Calculated properties

| Formula | Theory | Remark | Young's modulus [GPa] | Mean coordination | Mean bond length [Å] | Formation energy [eV/atom] | Pressure [GPa] |
|---|---|---|---|---|---|---|---|
| melt-quenched amorphous carbon-hydrogen (70 at.% C and 30 at.% H, ρ = 2.452 g/cm³) | r2SCAN+rVV10 | a learned potential made the glass | 354 | 3.54 | 1.497 | 0.311 | 16 |